{"formula": "Ba2AgAs", "sg": "R-3m", "case": "cell parameters taken from Ba2AgP", "xc": "HLE16", "computed band gap Eg [eV]": 1.33}
{"formula": "Cu2As", "sg": "Fm-3m", "xc": "MS1", "computed band gap Eg [eV]": 0.00}
{"formula": "Ti3Cr2", "sg": "R-3m", "case": "cell parameters taken from Ti3Mo2", "xc": "HISS", "computed band gap Eg [eV]": 0.00}
{"formula": "CuAu-ordered copper indium sulfide", "sg": "P-4m2", "case": "+2% equibiaxial strain in (100)", "xc": "HSE06", "computed band gap Eg [eV]": 1.08, "lab value": "unstrained CuInS2 (chalcopyrite, I-42d): band gap 1.55 eV"}